Task: estimate the r2SCAN+rVV10 with HSE06 band edges result for the cubic La (111)/orthorhombic Ag₃AsS₄ (010) contact (remark: this method failed a lab check: a barrier's change between two metals on one substrate).
Answer: electron barrier 0.551 eV and hole barrier 1.04 eV

Task: estimate the r2SCAN+rVV10 result for Fm-3m Pt(100) on P63/mmc PtSn(10-10).
Answer: work of separation 3.17 J/m², shortest distance across 2.58 Å and contact potential 1.31 eV

Task: estimate the r2SCAN+rVV10 result for a hexagonal AlTi₄N₃ (0001)/cubic NbN (100) stack.
Answer: work of separation 3.51 J/m², shortest distance across 2.07 Å and contact potential 1.63 eV

Task: estimate the a dielectric-dependent hybrid with spin–orbit coupling result for LaAlO3/AgTaO3 on LSAT(001) (remark: this method failed a lab check: barrier for electrons).
Answer: electron barrier from the first layer into the second -1.63 eV

Q: What does r2SCAN+rVV10 with HSE06 band edges give for the tetragonal LaOBr (001)/orthorhombic Sr₂PdO₃ (001) heterojunction?
A: The valence offset (film less substrate) is -3.54 eV and the conduction offset (film less substrate) is -0.543 eV.

Q: What does r2SCAN+rVV10 give for Fm-3m NaCl(110) on I4mm BaSrTi2O6(100) [perovskite (110)], fit 2?
A: The work of separation is 0.549 J/m², the shortest distance across is 2.17 Å and the interface dipole is -1.15 eV.

Q: What does r2SCAN+rVV10 give for a cubic BaSnO₃ (100)/tetragonal Ba₂SnO₄ (001) stack?
A: The work of separation is 2.89 J/m², the shortest distance across is 2.05 Å and the interface dipole is 1.95 eV.

Q: What does r2SCAN+rVV10 give for a cubic VN (100)/cubic GaN (100) stack?
A: The shortest distance across is 1.69 Å and the interface dipole is -3.57 eV.

Q: What does HSE06 with r2SCAN's spin-orbit shift give for PtTeS on ZrS2?
A: The theoretical lower sheet's gap is 1.98 eV and the theoretical upper sheet's gap is 1.23 eV.

Task: estimate the r2SCAN+rVV10 result for a trigonal MgBr₂ (0001)/rhombohedral YOF (0001) stack, fit 2.
Answer: work of separation 0.203 J/m², shortest distance across 3.06 Å and interface dipole -0.0303 eV

Q: What does r2SCAN give for Sc₄CN₃ in P4/mmm?
A: The volume is 11.7 Å³ per atom.

Task: estimate the r2SCAN+rVV10 result for a cubic KMgF₃ (100)/tetragonal Ca₄P₂O (001) stack.
Answer: work of separation 0.709 J/m², shortest distance across 2.44 Å and interface dipole -0.573 eV